Simulation summary

Calculations on a 6-layer stack of BN in Ab Bc Ca Ab Ca Ab stacking (sites lettered from the bottom, anions in capitals) with rev-vdW-DF2 with spin-orbit coupling (remark: not checked against measurements) yield a projected weight of the highest-energy valence band state on layer 6 from the bottom of 0.00 %, an E_CBM at M w.r.t. the vacuum above the top surface of -1.649 eV, a contribution of layer 1 from the bottom to the conduction band minimum of 2 %, a contribution of layer 2 from the bottom to the conduction band minimum of 10 %, a contribution of layer 3 from the bottom to the conduction band minimum of 24 % and a contribution of layer 4 from the bottom to the conduction band minimum of 48 %. Calculations on a 6-layer WS2 stack with AbA CaC AbA BcB AbA BcB stacking (sites lettered from the bottom, anions in capitals) with r2SCAN+rVV10 (remark: not checked against measurements) yield a projected weight of the highest-energy valence band state on layer 6 from the bottom of 5 %, a CBM at 0.53 of Γ→K vs. vacuum (top surface) of -4.126 eV, a contribution of layer 1 from the bottom to the conduction band minimum of 11 %, a contribution of layer 2 from the bottom to the conduction band minimum of 35 %, a contribution of layer 3 from the bottom to the conduction band minimum of 28 % and a contribution of layer 4 from the bottom to the conduction band minimum of 14 %.